compound & symmetry & system & method & remark & B0 [GPa] \\
\hline
Pd2Pt2CoNi & P2_1/m, monoclinic & 2 + 2 superlattice & PET-OMat-S (machine-learned potential) & - & 181 \\
NbSeS & R3m, rhombohedral & 1 + 1 superlattice & GFN1-xTB (tight binding) & doubtful: it relaxed to a cell whose proportions differ from the given one's by over 8% & 69 \\
La2FeRuGe2 & P-4m2 & 1 + 1 superlattice & HSE06 & - & 67 \\
VFe2NiPt & P2/c, monoclinic & 2 + 2 superlattice & MACE-MPA-0 (machine-learned potential) & - & 183 \\
Ta4WRu3 & P4/mmm, tetragonal & - & HSE06 & - & 275 \\
Lu6Al2CO & P4/mmm, tetragonal & 1 + 1 superlattice & SevenNet-l3i5 (machine-learned potential) & - & 98 \\
ScNiGa & Imma & - & PBEsol & - & 129 \\
AlSe & Fm-3m, cubic & - & LDA & - & 73 \\